Rb$_{2}$GeSe$_{2}$O$_{8}$ [R$\bar{3}$m] was studied in SevenNet-l3i5 (machine-learned potential), where its lowest zone-centre optic mode frequency (negative when imaginary) equals -94.03 cm⁻¹.